Q: What does r²SCAN give for polar orthorhombic (space group No. 29) HfO₂ with Mg on 3.12% of cation sites, compensating V_O on 1.56% and uncompensated V_O on 3.12% of O sites (zero external stress, random alloy modelled by one Hf₃₁MgO₆₁ SQS) (remark: not checked against measurements)?
A: The mean static permittivity (at fixed strain) is 21.6, the mean optical permittivity is 4.96, the static permittivity along the long axis a (at fixed strain) is 19.1, the static permittivity along b (at fixed strain) is 23.0 and the static permittivity along the polar axis c (at fixed strain) is 22.7.

Q: What does r²SCAN give for polar orthorhombic (Pca21) HfO₂ with Ba on 6.25% of the cation sites and compensating vacancies on 3.12% of the O sites (film orientation (001), -2% biaxial strain, Hf₃₀Ba₂O₆₂ simulation cell, one quasi-random structure) (remark: not checked against measurements)?
A: The mean static permittivity (at fixed strain) is 20.7, the static permittivity normal to the film (at fixed strain) is 23.1, the mean optical permittivity is 4.68, the static permittivity along the long axis a (at fixed strain) is 18.7, the static permittivity along b (at fixed strain) is 20.2 and the static permittivity along the polar axis c (at fixed strain) is 23.1.

Task: estimate the GGA-PBEsol result for perovskite-type BaTiO₃ in which lanthanum replaces 4 of the barium atoms and aluminum replaces 4 of the titanium atoms in 8 formula units (one SQS, relaxed to zero stress, SG Cc, axes pseudocubic with a ≤ b ≤ c, single-domain state at 0 K, constant-strain) (remark: the same calculation in r2SCAN+rVV10 missed its lab check; a very soft mode makes the permittivity uncertain along one axis).
Answer: mean static permittivity 81.4, static permittivity along a 63.9, static permittivity along b 63.9 and static permittivity along c 117

Q: What does GGA-PBEsol give for HfO₂:(Al,W) in the polar Pca2₁ phase, on 12.5% and 6.25% of cation sites respectively (zero external stress, random alloy modelled by one Hf₂₆Al₄W₂O₆₄ SQS)?
A: The mean static permittivity (at fixed strain) is 25.8, the static permittivity along the long axis a (at fixed strain) is 20.1, the static permittivity along b (at fixed strain) is 29.0 and the static permittivity along the polar axis c (at fixed strain) is 28.4.

Q: What does HSE give for tetragonal (P42/nmc) HfO2 with Sc on 12.5% of the cation sites and Mo on 6.25% of the cation sites (stress-free, one quasi-random Hf26Sc4Mo2O64 cell) (remark: the same calculation in r2SCAN+rVV10 missed its lab check; the tetragonal cell is distorted, and is tetragonal only on average)?
A: The mean static permittivity (at fixed strain) is 31.1, the lowest principal static permittivity (at fixed strain) is 21.3, the middle principal static permittivity (at fixed strain) is 32.6 and the highest principal static permittivity (at fixed strain) is 39.5.

Q: What does r²SCAN+rVV10 with PBEsol's Born charges and ε∞ give for a rock-salt BaO supercell with 4 of its 16 Ba atoms replaced by Ca (one SQS supercell relaxed to zero stress, P1 symmetry, apc ≤ bpc ≤ cpc, monodomain, fixed-strain response at T = 0 K) (remark: this method missed its lab check; the cell is polar, so this may be a frozen ferroelectric's response)?
A: The mean static permittivity is 47.1, the static permittivity along a is 55.0, the static permittivity along b is 51.1 and the static permittivity along c is 35.1.

Q: What does HSE give for P21/c-phase HfO₂ with 6.25% of cation sites Y, 3.12% of cation sites Ce and 1.56% of O sites vacant to compensate charge (zero external stress, random alloy modelled by one Hf₂₉Y₂CeO₆₃ SQS)?
A: The mean static permittivity (at fixed strain) is 17.6, the lowest principal static permittivity (at fixed strain) is 15.2, the middle principal static permittivity (at fixed strain) is 18.1 and the highest principal static permittivity (at fixed strain) is 19.4.

Q: What does r²SCAN+rVV10 with PBEsol's Born charges and ε∞ give for a (110) superlattice of perovskite BaTiO3 and BaSnO3 (3 and 1 cation planes in turn, stress-free, space group Pmm2, pseudocubic axes a ≤ b, single domain at 0 K and fixed strain) (remark: this method missed its lab check; the cell is polar, so this may be a frozen ferroelectric's response)?
A: The mean static permittivity is 90.8, the static permittivity normal to the layers is 66.0, the static permittivity along a is 126, the static permittivity along b is 126 and the static permittivity along c is 21.2.

Task: estimate the r²SCAN result for lanthanum and molybdenum co-doped ZrO₂, monoclinic P21/c polymorph, 12.5% and 6.25% of cation sites respectively (zero external stress, random alloy modelled by one Zr₂₆La₄Mo₂O₆₄ SQS) (remark: the monoclinic phase is strongly distorted).
Answer: mean static permittivity (at fixed strain) 30.6, lowest principal static permittivity (at fixed strain) 20.2, middle principal static permittivity (at fixed strain) 33.4 and highest principal static permittivity (at fixed strain) 38.2

Task: estimate the GGA-PBEsol result for ZrO₂ in the polar orthorhombic Pca2_1 structure with Y replacing 3.12% and Gd replacing 3.12% of the cations, charge-balanced by vacancies on 1.56% of the O sites (zero external stress, random alloy modelled by one Zr₃₀YGdO₆₃ SQS).
Answer: mean static permittivity (at fixed strain) 26.6, static permittivity along the long axis a (at fixed strain) 22.5, static permittivity along b (at fixed strain) 28.3 and static permittivity along the polar axis c (at fixed strain) 29.1

Q: What does HSE give for yttrium and phosphorus co-doped HfO₂, monoclinic P21/c polymorph, 3.12% and 3.12% of cation sites respectively (zero external stress, random alloy modelled by one Hf₃₀YPO₆₄ SQS)?
A: The mean static permittivity (at fixed strain) is 16.8, the lowest principal static permittivity (at fixed strain) is 14.6, the middle principal static permittivity (at fixed strain) is 17.1 and the highest principal static permittivity (at fixed strain) is 18.7.

Q: What does r²SCAN give for gallium and phosphorus co-doped tetragonal-phase Hf₀.₅Zr₀.₅O₂ (P42/nmc), at 3.12% and 3.12% of cation sites, respectively (zero external stress, random alloy modelled by one Hf₁₅Zr₁₅GaPO₆₄ SQS) (remark: the same calculation in r2SCAN+rVV10 missed its lab check; the tetragonal cell is distorted, and is tetragonal only on average; linear only in small fields)?
A: The mean static permittivity (at fixed strain) is 40.2, the lowest principal static permittivity (at fixed strain) is 21.3, the middle principal static permittivity (at fixed strain) is 46.5 and the highest principal static permittivity (at fixed strain) is 52.8.

Q: What does r²SCAN give for polar orthorhombic (Pca21) HfO₂ with Ag on 6.25% of the cation sites and compensating vacancies on 4.69% of the O sites (zero external stress, random alloy modelled by one Hf₃₀Ag₂O₆₁ SQS)?
A: The mean static permittivity (at fixed strain) is 22.3, the static permittivity along the long axis a (at fixed strain) is 19.6, the static permittivity along b (at fixed strain) is 22.4 and the static permittivity along the polar axis c (at fixed strain) is 24.8.

Task: estimate the LDA result for tetragonal (P42/nmc) Hf0.5Zr0.5O2 with Al on 6.25% of the cation sites and H on 3.12% of the anion sites (stress-free, one quasi-random Hf15Zr15Al2O62H2 cell) (remark: the same calculation in r2SCAN+rVV10 missed its lab check; the tetragonal cell is distorted, and is tetragonal only on average; the cell is held, and may deform if free; linear only in small fields; functionals disagree widely).
Answer: mean static permittivity (at fixed strain) 39.7, lowest principal static permittivity (at fixed strain) 18.9, middle principal static permittivity (at fixed strain) 39.7 and highest principal static permittivity (at fixed strain) 60.6

Q: What does GGA-PBEsol give for magnesium and molybdenum co-doped HfO₂, monoclinic P21/c polymorph, 6.25% and 6.25% of cation sites respectively (zero external stress, random alloy modelled by one Hf₂₈Mg₂Mo₂O₆₄ SQS)?
A: The mean static permittivity (at fixed strain) is 20.2, the lowest principal static permittivity (at fixed strain) is 16.2, the middle principal static permittivity (at fixed strain) is 21.2 and the highest principal static permittivity (at fixed strain) is 23.1.

Task: estimate the r²SCAN+rVV10 result for barium and molybdenum co-doped tetragonal-phase ZrO₂ (P42/nmc), at 3.12% and 3.12% of cation sites, respectively (zero external stress, random alloy modelled by one Zr₃₀BaMoO₆₄ SQS) (remark: this method missed its lab check).
Answer: mean static permittivity (at fixed strain) 42.4, lowest principal static permittivity (at fixed strain) 20.7, middle principal static permittivity (at fixed strain) 49.5 and highest principal static permittivity (at fixed strain) 56.9